At the PET-MAD-S 1.6 (machine-learned potential) level, the (110) tetragonal Sc₃Ru₂Ga surface (space group P4/mmm, tetragonal) (9.1 Å slab) shows a surface energy γ of 1.9 J/m².